| compound | space group | theory | remark | net magnetic moment μ [μB per atom] |
|---|---|---|---|---|
| cubic thallium mercury chloride (Tl3HgCl5) | #225 | r²SCAN+rVV10 | - | 0.00 |
| hexagonal cesium lutetium bromide (CsLuBr3) | #194 | DFT (r2SCAN) | - | 0.00 |
| monoclinic LiAlC2N4 | #12 | DFT-PBEsol | - | 0.00 |
| tetragonal magnesium palladium aluminum antimonide (Mg2Pd4AlSb) | #123 | DFT (r2SCAN) | - | 0.00 |
| HfZrNi | P42/mcm | DFT-PBE | - | 0.00 |
| hexagonal Cd3Ca2GeP2 | #194 | DFT (r2SCAN) | - | 0.00 |
| tetragonal calcium copper arsenide (CaCuAs2) | #129 | DFT (r2SCAN) | - | 0.00 |
| Nowotny–Juza ZnLiN | - | r²SCAN+rVV10 | - | 0.00 |
| Mn2AsP | Pmmn | DFT (r2SCAN) | - | 0.00 |
| LaRh2P2 | I4/mmm | DFT (r2SCAN) | - | 0.00 |
| cubic nickel chromium fluoride (NiCrF6) | #225 | r²SCAN+U | - | 0.50 |
| orthorhombic calcium iron platinum oxide (CaFe2PtO6) | #61 | DFT (r2SCAN) | - | 0.00 |
| hexagonal La5Sb3As | #193 | DFT (LDA) | - | 0.00 |
| CaAu2 | Imma | DFT (r2SCAN) | - | 0.00 |
| RbLiMn2P2 | P4mm | r²SCAN+rVV10 | - | 0.00 |
| monoclinic samarium copper iron oxide (Sm2CuFeO6) | #14 | hybrid DFT (HSE06) | 4f moments left out | 0.30 |
| CuAlTeS | Pnma | DFT-PBE | - | 0.00 |
| tetragonal vanadium nitride (V5N4) | #87 | DFT (r2SCAN) | - | 0.00 |
| orthorhombic TiCrOCl7 | #44 | DFT-PBE | - | 0.10 |
| orthorhombic tin tungsten oxide (SnWO4) | #36 | DFT (r2SCAN) | - | 0.00 |
| monoclinic thulium phosphide (TmP5) | #11 | DFT (r2SCAN) | 4f moments left out | 0.00 |
| orthorhombic francium indium chromium chloride (Fr4InCrCl8) | #65 | r²SCAN+U | - | 0.00 |
| monoclinic bismuth cobalt oxide (BiCoO3) | #9 | r²SCAN+U | - | 0.00 |
| Cu2GaTe3 | Cc | r²SCAN+rVV10 | - | 0.00 |
| orthorhombic sodium lithium silver sulfide (NaLi3Ag2S3) | #40 | DFT-PBE | - | 0.00 |
| TiTaB6 | Cm | DFT (r2SCAN) | - | 0.00 |
| CaLu2S4 | Pnma | hybrid DFT (HSE06) | - | 0.00 |
| monoclinic magnesium iron oxide (Mg3FeO4) | #12 | r²SCAN+U | - | 0.00 |
| NaIrO3 | Imma | DFT (r2SCAN) | the magnetic order is undecided | 0.37 |
| RbTlSe | P3m1 | r²SCAN+rVV10 | - | 0.00 |
| trigonal Hf-Os-Ir compound Hf3Os2Ir | #164 | DFT (r2SCAN) | - | 0.10 |
| trigonal Tb2O2S | #164 | r²SCAN+rVV10 | 4f moments left out | 0.00 |